With CCSD(T)//ωB97X-D3(BJ), we obtain for dissociative electron attachment to gas-phase InCl(NH<sub>2</sub>)<sub>2</sub> yielding Cl⁻ and In(NH<sub>2</sub>)<sub>2</sub> (remark: not checked against measurements) a minimum energy thermochemically required for the reaction at 0 K of 0.53 eV.
Calculations on the gas-phase dissociative ionization e⁻ + MoCl2(PMe3)2 → MoCl2(PMe3) + PMe3⁺ + 2 e⁻ with PBE0-D3(BJ)//ωB97X-D3(BJ) (remark: not checked against measurements; a ground state's spin is unsure) yield a minimum energy thermochemically required for the reaction at 0 K of 9.14 eV.
Calculations on the reaction TeOF<sub>4</sub>(g) + e⁻ → TeOF<sub>3</sub>⁺(g) + F⁻(g) + e⁻ with B2GP-PLYP-D3(BJ)//ωB97X-D3(BJ) (remark: not checked against measurements; a ground state's spin is unsure) yield a minimum energy thermochemically required for the reaction at 0 K of 10.71 eV.
With r2SCAN-D4//ωB97X-D3(BJ), we obtain for the gas-phase ion-pair formation e⁻ + TaF5(py) → TaF5⁻ + pyridine⁺ + e⁻ (py: pyridine) (remark: not checked against measurements) a minimum energy thermochemically required for the reaction at 0 K of 9.21 eV.
With B2GP-PLYP-D3(BJ)//ωB97X-D3(BJ), we obtain for the gas-phase dissociative ionization e⁻ + WOF4(OMe2) → WF4(OMe2)⁺ + O + 2 e⁻ (remark: not checked against measurements) a minimum energy thermochemically required for the reaction at 0 K of 14.76 eV.
Calculations on the gas-phase dissociative ionization e⁻ + Ga(vinyl)2 → Ga(vinyl) + C2H3⁺ + 2 e⁻ with B2GP-PLYP-D3(BJ)//ωB97X-D3(BJ) (remark: not checked against measurements) yield a minimum energy thermochemically required for the reaction at 0 K of 10.37 eV.
Calculations on dissociative electron capture by gaseous Ni(O)H to give NiO⁻ and atomic hydrogen with r2SCAN-D4//ωB97X-D3(BJ) (remark: not checked against measurements; a ground state's spin is unsure) yield a minimum energy thermochemically required for the reaction at 0 K of 0.57 eV.
With B2GP-PLYP-D3(BJ)//ωB97X-D3(BJ), we obtain for the gas-phase dissociative electron attachment e⁻ + ZnMe(iPr) → Zn(iPr) + CH3⁻ (remark: not checked against measurements) a minimum energy thermochemically required for the reaction at 0 K of 2.96 eV.
Calculations on the gas-phase ion-pair formation e⁻ + SbCl2(SMe) → SbCl(SMe)⁺ + Cl⁻ + e⁻ with ωB97M-V//ωB97X-D3(BJ) (remark: not checked against measurements) yield a minimum energy thermochemically required for the reaction at 0 K of 7.29 eV.
Calculations on dissociative electron attachment to gas-phase CBr<sub>2</sub>I<sub>2</sub> yielding Br⁻ and CBrI<sub>2</sub> with r2SCAN-D4//ωB97X-D3(BJ) (remark: not checked against measurements) yield a minimum energy thermochemically required for the reaction at 0 K of -1.30 eV.
Calculations on the gas-phase dissociative electron attachment e⁻ + BMe(NH2)2 → BMe(NH2)⁻ + NH2 with ωB97M-V//ωB97X-D3(BJ) (remark: not checked against measurements) yield a minimum energy thermochemically required for the reaction at 0 K of 5.52 eV.
With B2GP-PLYP-D3(BJ)//ωB97X-D3(BJ), we obtain for the gas-phase ion-pair formation e⁻ + Si(O)MeF → SiOF⁻ + CH3⁺ + e⁻ (remark: not checked against measurements) a minimum energy thermochemically required for the reaction at 0 K of 10.62 eV.
Calculations on the gas-phase dissociative electron attachment e⁻ + RhMe → Rh + CH3⁻ with PBE0-D3(BJ)//ωB97X-D3(BJ) (remark: not checked against measurements; a ground state's spin is unsure; an atom's spin-orbit lowering may be too small) yield a minimum energy thermochemically required for the reaction at 0 K of 2.40 eV.
Calculations on the reaction SF<sub>5</sub>Cl(g) + e⁻ → SF<sub>4</sub>Cl⁺(g) + F⁻(g) + e⁻ with CCSD(T)//ωB97X-D3(BJ) (remark: not checked against measurements) yield a minimum energy thermochemically required for the reaction at 0 K of 9.92 eV.
With CCSD(T)//ωB97X-D3(BJ), we obtain for the gas-phase ion-pair formation e⁻ + Zr(OtBu) → Zr⁺ + OtBu⁻ + e⁻ (remark: not checked against measurements; an atom's spin-orbit lowering may be too small) a minimum energy thermochemically required for the reaction at 0 K of 9.86 eV.
Calculations on SiHFCl⁺ formation from gas-phase SiHF<sub>2</sub>Cl (e⁻ + SiHF<sub>2</sub>Cl → SiHFCl⁺ + F + 2e⁻) with r2SCAN-D4//ωB97X-D3(BJ) (remark: not checked against measurements) yield a minimum energy thermochemically required for the reaction at 0 K of 14.84 eV.
With B2GP-PLYP-D3(BJ)//ωB97X-D3(BJ), we obtain for the gas-phase ion-pair formation e⁻ + ZrCl4(OMe2) → ZrCl4⁻ + Me2O⁺ + e⁻ (remark: not checked against measurements) a minimum energy thermochemically required for the reaction at 0 K of 9.10 eV.
With r2SCAN-D4//ωB97X-D3(BJ), we obtain for the gas-phase DEA channel SiF<sub>3</sub>(O<sub>2</sub>CH) + e⁻ → SiF<sub>3</sub> + O<sub>2</sub>CH⁻ (remark: not checked against measurements) a minimum energy thermochemically required for the reaction at 0 K of 1.78 eV.
Calculations on the gas-phase dissociative electron attachment e⁻ + NH2I → NHI⁻ (as loosely held pieces) + H with r2SCAN-D4//ωB97X-D3(BJ) (remark: not checked against measurements; a ground state's spin is unsure) yield a minimum energy thermochemically required for the reaction at 0 K of 2.27 eV.
With B2GP-PLYP-D3(BJ)//ωB97X-D3(BJ), we obtain for the gas-phase dissociative electron attachment e⁻ + MoCl2Br3 → MoClBr3⁻ + Cl (remark: not checked against measurements) a minimum energy thermochemically required for the reaction at 0 K of -0.63 eV.
With CCSD(T)//ωB97X-D3(BJ), we obtain for the gas-phase dissociative electron attachment e⁻ + PtO(OH)2 → PtO(OH)⁻ + OH (remark: not checked against measurements; some of this molecule's thresholds have a large triples correction) a minimum energy thermochemically required for the reaction at 0 K of -0.52 eV.
With B2GP-PLYP-D3(BJ)//ωB97X-D3(BJ), we obtain for the gas-phase ion-pair formation e⁻ + InEt(hmds) → InEt⁺ + hmds⁻ + e⁻ (hmds: bis(trimethylsilyl)amido) (remark: not checked against measurements) a minimum energy thermochemically required for the reaction at 0 K of 6.48 eV.
With ωB97M-V//ωB97X-D3(BJ), we obtain for the gas-phase electron-impact dissociative ionization TiF<sub>3</sub>(NH<sub>3</sub>) + e⁻ → F⁺ + TiF<sub>2</sub>(NH<sub>3</sub>) + 2e⁻ (remark: not checked against measurements) a minimum energy thermochemically required for the reaction at 0 K of 23.54 eV.
Calculations on the gas-phase dissociative electron attachment e⁻ + WMe → W⁻ + CH3 with r2SCAN-D4//ωB97X-D3(BJ) (remark: not checked against measurements) yield a minimum energy thermochemically required for the reaction at 0 K of 1.85 eV.
With r2SCAN-D4//ωB97X-D3(BJ), we obtain for the cleavage of gaseous (NbF<sub>5</sub>)2 into the monomer anion NbF<sub>5</sub>⁻ and a neutral NbF<sub>5</sub> monomer upon electron capture (remark: not checked against measurements) a minimum energy thermochemically required for the reaction at 0 K of -0.60 eV.
Calculations on the gas-phase ion-pair formation e⁻ + MeCH=NH → CH3CNH⁺ + H⁻ + e⁻ (parent molecule: ethanimine) with r2SCAN-D4//ωB97X-D3(BJ) (remark: not checked against measurements) yield a minimum energy thermochemically required for the reaction at 0 K of 9.53 eV.
With B2GP-PLYP-D3(BJ)//ωB97X-D3(BJ), we obtain for the gas-phase ion-pair formation e⁻ + TiCpF → TiCp⁺ + F⁻ + e⁻ (remark: not checked against measurements) a minimum energy thermochemically required for the reaction at 0 K of 8.91 eV.
Calculations on the gas-phase dissociative ionization e⁻ + ZnH(OEt) → Zn(OEt)⁺ + H + 2 e⁻ with r2SCAN-D4//ωB97X-D3(BJ) (remark: not checked against measurements) yield a minimum energy thermochemically required for the reaction at 0 K of 11.60 eV.
With ωB97M-V//ωB97X-D3(BJ), we obtain for the gas-phase dissociative electron attachment e⁻ + HfCl3(OiPr) → HfCl2(OiPr) + Cl⁻ (remark: not checked against measurements) a minimum energy thermochemically required for the reaction at 0 K of 1.73 eV.
Calculations on dissociative electron ionisation of an isolated Mo(CO)(NH<sub>3</sub>) molecule into Mo(CO)⁺, neutral NH<sub>3</sub> and 2 outgoing electrons with PBE0-D3(BJ)//ωB97X-D3(BJ) (remark: not checked against measurements) yield a minimum energy thermochemically required for the reaction at 0 K of 7.63 eV.
With PBE0-D3(BJ)//ωB97X-D3(BJ), we obtain for the gas-phase dissociative electron attachment e⁻ + SnMe(OMe) → Sn(OMe)⁻ + CH3 (remark: not checked against measurements) a minimum energy thermochemically required for the reaction at 0 K of 1.42 eV.
Calculations on the gas-phase dissociative electron attachment e⁻ + MoOCl(OMe) → MoO(OMe) + Cl⁻ with B2GP-PLYP-D3(BJ)//ωB97X-D3(BJ) (remark: not checked against measurements) yield a minimum energy thermochemically required for the reaction at 0 K of 0.84 eV.